DFT results

Calculations on a La vacancy neighboring N incorporated on the O sublattice in A-La2O3 (charge +1, spin 1/2, on the O site with 4 La at a mean 2.39 Å, about C1 symmetry, nucleus: La with 7 O at 2.30 to 2.78 Å, 3.73 Å from the atom with the most spin) with DD-PBE0 on HSE06 geometries (remark: the isotropic part lacks core polarization) yield an isotropic ¹³⁹La hyperfine coupling a of 19.4 MHz and an axial ¹³⁹La hyperfine coupling b (A∥ = a + 2b) of 2.50 MHz.

Calculations on an O atom (bonded to H and C, and to Ti of the surface) of intact adsorbed MeOH on clean TiN(100) (0.86 nm⁻² coverage) with PBEsol ΔSCF on r²SCAN+rVV10 geometries (remark: not checked against measurements) yield a core-level O 1s binding-energy shift (relative to O bonded to H and C in gaseous MeOH, after adding the adsorbate-free surface's work function) of -1.95 eV.

With rev-vdW-DF2//r²SCAN+rVV10, we obtain for SiH2 adsorbate on a hydroxylated monoclinic HfO2(-111) surface with terminal and bridging OH coverages of 2.3 and 2.3 per nm², respectively (0.76 intact molecules per nm²) (remark: not checked against measurements) an adsorption energy (negative if bound) of -2.33 eV.

With DD-r²SCAN, we obtain for N incorporated on the C sublattice neighboring F incorporated on the C sublattice in 4H-SiC (energetically preferred configuration in each charge state) (remark: not checked against measurements) a relaxation volume (charge -1, Fermi level at the valence band top) of 6.1 Å³, a relaxation volume (charge -1, Fermi level at the conduction band bottom) of 5.6 Å³, a slope of the formation energy with tensile biaxial strain in the (001) plane (charge -1, Fermi level at the valence band top) of -12 meV/%, a slope of the formation energy with tensile strain under uniaxial stress along [100] (charge -1, Fermi level at the valence band top, minimum over orientations) of -26 meV/% and a slope of the formation energy with tensile strain under uniaxial stress along [100] (charge -1, Fermi level at the valence band top, maximum over orientations) of 24 meV/%.